DFT results

## AlInO3 (R32)
DFT-PBE results
volume: 11 Å³ per atom

## SSeW (P-3m1), atomically thin sheet, 2 monolayers
DFT (LDA) results
ionization energy: 4.5 eV